An interstitial Mg atom (Mgᵢ) in β-Si₃N₄ in P6₃/m (charge +2) was studied in HSE06 (remark: rough, as an atom is too loosely held to be harmonic), where its longitudinal force constant ΦL(Mg–N) for the 6 N atoms nearest to Mg equals -0.8 eV/Å².